First-principles data

| compound | space group | system | theory | remark | result |
|---|---|---|---|---|---|
| intermediate in the aqueous cleavage of the In-As bond of In(OH)$_2$(H$_2$O)-AsH$_2$ (a cluster model of InAs) by water | - | 2 further explicit waters, in pure water, hydrolysis; at this point: with the bond whole and no new group other than water on the metal | ωB97M-V/SMD//B3LYP-D4 | - | Wiberg bond order (WBO) of the indium–arsenic bond to the leaving group 0.46; intrinsic atomic orbital (IAO) charge on the In center 1.48 e; q$_{IAO}$(leaving As) 0.28 e |
| reaction Rh(cod)(Cp)* → Rh(cod)* + (Cp)* on Rh(111) precovered with 5.7 NH per nm² | - | 1.57 nm² cell, cod: 1,5-cyclooctadiene | rev-vdW-DF2 | this method missed its lab check on clean surfaces' barriers; the barrier may be too high, as the path starts above the reactants' lowest state; a lower path may have been missed | forward activation barrier from the adsorbed reactant 2.41 eV; TS energy vs. gas-phase reactant 1.36 eV |
| amorphous InGaZnO_x (In/Ga/Zn molar ratio 4/2/3) | - | O atom (neighbours Ga at 1.87 Å (which has 4 O), In at 2.13 Å (6 O), In at 2.16 Å (5 O)), pristine, quenched model 6, 1 eV broadening, energies calibrated against the measured ZnO peak | LAK with a full core hole on r2SCAN geometries | such values missed their lab check; a learned potential made the glass | energy position of peak 5 of 5 in the O K-edge X-ray absorption near-edge structure 545.5 eV |
| bare Al(111) | - | reaction F* + SiF3* → SiF4 (ligand's removal by a reducing agent's fragment; following SiF4 → SiF3* + F*; the grafted Si is bonded to one Al of the surface), 1.10 nm² cell | transition-state theory on RPBE//r2SCAN+rVV10 | not checked against measurements; the reference surface isn't in its lowest form | log k (base 10, s⁻¹), 100 °C 7.0; log k (base 10, s⁻¹), 200 °C 8.0; log k (base 10, s⁻¹), 300 °C 8.7; log k (base 10, s⁻¹), 400 °C 9.1 |
| Ir(111)/Pca2_1-Hf$_{0.5}$Zr$_{0.5}$O$_2$(111)/Ir(111) junction in short circuit | - | 6 cation planes thick, ordered alloy, fcc Ir strained to fit the film, abrupt single-domain model, polarization counted from cubic fluorite, with 1/2 O removed and 1/2 N added for each outermost cation at its top interface, at the bottom electrode | LDA on r2SCAN+rVV10 geometries | the same calculation in r2SCAN+rVV10 missed its lab check; includes any change in the interface's bonding | change in electron barrier height on polarisation reversal (pointing away from the electrode minus towards it) -0.17 eV |
| alpha-quartz germanium dioxide | P3$_1$21, trigonal | magnesium atom occupying a germanium lattice site, total spin moment of 0 μB in the 0 charge state and 1 μB in the -1 charge state, with a metastable structure in the -1 charge state | r2SCAN + one-dimensional multiphonon theory with HSE06 coupling | it has rearranged away from the named sites; one vibration describes it poorly; from an extrapolated curve; such values missed their lab check badly, and real capture can be far faster | direct multiphonon-emission cross section for conduction-band electron capture at 300 K, q = 0 3.7e-23 cm² |
| β-silicon nitride | P6$_3$/m, hexagonal | titanium–silicon defect pair (Ti$_{\mathrm{Si}}$–Si$_{\mathrm{N}}$), most favourable atomic arrangement for each defect charge | DFT-r2SCAN | the spin is unsure; the supercell may bias an open shell's anisotropy; not checked against measurements | lowest principal elastic dipole moment at charge +2 and E$_F$ = E$_v$ (positive sign: defect expands the lattice) -1.2 eV; median eigenvalue of P$_{ij}$ for q = +2 and E$_F$ = E$_v$ (positive = lattice expansion) 0.1 eV; maximum principal elastic dipole, charge +2, E$_F$ − E$_{VBM}$ = 0 (positive for expansion) 16.1 eV |
| bilayer of H-WSeTe (Se-W-Te from the bottom) in AbA CaC stacking | - | stacking sequence read from the bottom up, capital letters denote anions | rev-vdW-DF2 with spin-orbit coupling | not checked against measurements | valence-band maximum (VBM) at K vs. vacuum above the slab -3.957 eV; contribution of layer 1 from the bottom to the valence band maximum 98 %; contribution of layer 2 from the bottom to the valence band maximum 2 %; E$_{CBM}$(0.58 Γ→K) − E$_{vac}$ (top side) -3.500 eV; CBM weight on layer 1 from the bottom 8 %; CBM weight on layer 2 from the bottom 92 % |
| three-Ga-backed As dangling-bond trap near the HfO$_2$-on-GaAs(110) interface | - | 1.2 Å into the GaAs from interface 2, the lower (110) face of GaAs against HfO2, total charge 0, reaction: As• + NH3 → As-NH2 + H | r2SCAN+rVV10 + transition-state theory with a kT/h prefactor | one path at one site in one model; the released atom ends up bonded, not free; more than one step, with one saddle converged; not checked against measurements | log10 of the ZPE-corrected forward rate constant in s⁻¹ at 125 °C -13.7; log10 of the ZPE-corrected forward rate constant in s⁻¹ at 400 °C -2.6 |
| rhombohedral yttrium oxyfluoride | R$\bar{3}$m, rhombohedral | interstitial gold | DFT-HSE06 | a lower state may be missing; the guest may have taken a host atom's site; spin-orbit coupling matters here, and is left out; less sure for a partly filled d or f shell; the host's gap may be too narrow; this method missed its lab check | (+1/-1) charge transition level above the VBM 4.35 eV; (+1/-1) charge transition level below the CBM 2.29 eV |
| amorphous Ga-Zn-O with Ga:Zn = 1:5 | - | Zn atom (bonded to 4 O; 3.73 Å from the defect) at an O vacancy (charge 0; the missing O was bonded to 4 Zn; nearest metals Zn at 1.6 Å, Zn at 1.7 Å, Zn at 1.7 Å, Zn at 2.0 Å and Zn at 3.1 Å) | LAK on r2SCAN geometries | such values missed their lab check; a learned potential made the glass | zinc-67 quadrupolar coupling C_Q 14.1 MHz |
| CCHCHCHC* dissociation into CHCHCHC* and C* on Ir(111) with 3.9 preadsorbed N atoms per nm² | - | supercell area of 1.03 nm² | r2SCAN+rVV10//rev-vdW-DF2 | the same calculation in rev-vdW-DF2 missed its lab check on clean surfaces' barriers; the barrier may be too high, as the path starts above the reactants' lowest state; the saddle has no imaginary mode on a rigid slab; the layer rearranges into a higher form than its reference, and a lower one may exist | forward activation barrier from the adsorbed reactant 1.89 eV; E$_a$,rev (from separately adsorbed products) 0.81 eV; transition-state energy relative to that on the clean surface, both referenced to the gas phase 1.21 eV |
| HfN(100) at zero adsorbate coverage | - | removal of one surface atom as Hf(g), 0.81 nm² supercell | RPBE//r2SCAN+rVV10 | not checked against measurements; an upper bound | lowest-energy removal cost among the sites examined, any ligands taken off the surface 7.59 eV |
| Ga$_7$AlAs$_8$ | F$\bar{4}$3m, cubic | titanium atom occupying an aluminum lattice site, alloy with ordered site occupancies | DD-RSH-CAM | spin-orbit coupling matters here, and is left out; less sure for a partly filled d or f shell; this method missed its lab check | (+1/0) charge transition level above the VBM 0.21 eV; (+1/0) charge transition level below the CBM 1.50 eV; (0/-1) charge transition level above the VBM 1.23 eV; (0/-1) charge transition level below the CBM 0.48 eV |
| Ir(EtCp)(CO)2 + CH$_3$ → Ir(cyclo[C(CHCH$_3$)CHCHCHCH])(CO)$_2$ + CH$_4$ in the gas phase | - | - | r2SCAN-D4//ωB97X-D3(BJ) | the same calculation in ωB97M-V missed its lab check on activation energies | enthalpy of the doublet transition state relative to the separated reactants at 298 K 18.0 kJ/mol |
| NiAl(110) (clean surface) | - | W atom (bonded to O and 4 Cl, and to Ni of the surface) of intact adsorbed WOCl4, surface concentration Γ = 1.08 nm⁻² | PBEsol ΔSCF on r2SCAN+rVV10 geometries | not checked against measurements; partly dissociated, with a bond stretched by over 18%; less sure for a transition metal in a compound | W 4f7/2 CLS after adding the surface's pre-adsorption work function (ref. W bonded to O and 4 Cl in WOCl$_4$ gas) -4.86 eV |
| a single Au adatom on Ru(0001) under 1.5% of biaxial compression | - | - | DFT-PBEsol | the same calculation in r2SCAN+rVV10 missed its lab check on metal adatoms | energy change on adsorbing an isolated atom on the surface (negative if bound) -3.629 eV |
| the reaction PtF6* → PtF5* + F* on Si-terminated PtSi(011) (axes b < a < c) precovered with 5.7 Cl per nm² | - | 1.58 nm² cell | harmonic transition-state theory on RPBE//rev-vdW-DF2 | the surface itself rearranges; the layer rearranges into a higher form than its reference, and a lower one may exist; an adsorbed state may be short-lived; no saddle, as the path falls straight to the products; may be too fast, as any rise to the separated fragments isn't counted; further bonds break past the saddle | log₁₀ of the forward rate constant k$_f$ (s⁻¹) at 200 °C 10.7; log₁₀ of the forward rate constant k$_f$ (s⁻¹) at 300 °C 11.1; log₁₀ of the forward rate constant k$_f$ (s⁻¹) at 400 °C 11.4 |
| N vacancy plus H close to the interface between Si$_3$N$_4$ and a polar face of Al$_{0.25}$Ga$_{0.75}$N | - | site in Al$_{0.25}$Ga$_{0.75}$N, distance to interface 1 = 1.4 Å, Al$_{0.25}$Ga$_{0.75}$N(0001) metal face next to Si$_3$N$_4$ | DFT-HSE06 | one site in one model; a metastable level; the passivant doesn't stay bonded at the defect; its depth differs with its charge; this method missed its lab check | defect transition level (+4/+3) above E$_V$ of Al$_{0.25}$Ga$_{0.75}$N 0.45 eV; defect transition level (+3/+2) above E$_V$ of Al$_{0.25}$Ga$_{0.75}$N 0.19 eV |
| amorphous Ga-Zn-O with Ga:Zn = 5:1 | - | O atom (bonded to 2 Ga and 1 Zn; 2.68 Å from the defect) at an O vacancy (charge 0; the missing O was bonded to 3 Ga; nearest metals Ga at 1.6 Å, Ga at 1.7 Å, Ga at 2.3 Å, Ga at 3.2 Å and Ga at 3.3 Å) | LAK on r2SCAN geometries | such values missed their lab check; a learned potential made the glass; includes a lasting rearrangement of the glass | C_Q (e²qQ/h) of ¹⁷O 5.80 MHz |
| amorphous In-Ga-O with In:Ga = 1:5 | - | O atom (of a hydroxyl; neighbours Ga at 2.00 Å (which has 5 O), In at 2.22 Å (6 O), In at 2.32 Å (5 O); H at 0.991 Å; 0.99 Å from the defect) at interstitial H (charge +1; as a hydroxyl; nearest metals Ga at 2.5 Å, Ga at 2.6 Å, In at 2.8 Å, Ga at 2.8 Å and In at 2.9 Å), broadening of 1 eV, energy axis shifted so the ZnO peak matches experiment | LAK with a full core hole on r2SCAN geometries | such values missed their lab check; a learned potential made the glass | O K-edge onset energy (σ = 0.25 Mb) 533.97 eV; O K-edge XAS centroid (528–548 eV) 539.57 eV; X-ray absorption peak energy E$_p$ (O K edge, 1st of 2 peaks) 537.2 eV; O K-edge NEXAFS peak energy (2nd peak out of 2) 539.1 eV |
| clean Cu(111) surface after addition of 4.6 S/nm² | - | recoil ejection of S from the surface, outermost surface S, 3-fold coordinated to Cu, one run after a 4.938 eV kick straight out along the normal, lateral cell area 0.66 nm², 0 K | r2SCAN molecular dynamics | - | local magnetic moment in the atomic spheres of the S at 9.9 fs 0.00 Bohr magnetons; local magnetic moment in the atomic spheres of the S at 22.65 fs 0.00 Bohr magnetons; local magnetic moment in the atomic spheres of the S at 41.25 fs 0.83 Bohr magnetons; local magnetic moment in the atomic spheres of the S at 66.42 fs 0.92 Bohr magnetons; local magnetic moment in the atomic spheres of the S at 108.89 fs 1.04 Bohr magnetons |
| low quartz (silica) | - | oxygen–phosphorus defect pair (O$_{\mathrm{i}}$–P$_{\mathrm{Si}}$), total spin moment of 1 μB in the 0 charge state and 0 μB in the -1 charge state, with a metastable structure in the 0 charge state | DFT-HSE06 | such values missed their lab check | structural relaxation energy of the q = 0 state from the atomic positions of the q = -1 state 1.94 eV; S (q = 0, from the q = -1 geometry) 55; ħω_eff, charge state q = 0, along the 0/-1 configuration coordinate 31 meV; structural relaxation energy of the q = -1 state from the atomic positions of the q = 0 state 2.24 eV; S (q = -1, from the q = 0 geometry) 45; ħω_eff, charge state q = -1, along the 0/-1 configuration coordinate 45 meV |
| a Si vacancy near the interface of SiO2 on Si0.75Ge0.25(001) strained to Si | - | 3.5 Å into the Si0.75Ge0.25 from interface 1 | DFT-HSE06 | one site in one model; a metastable level; the defect moves or rebonds away from this site; a nearby site is lower; a lower state of another sort isn't counted; this method missed its lab check | defect transition level (+2/+1) above E$_V$ of Si$_{0.75}$Ge$_{0.25}$ 0.00 eV |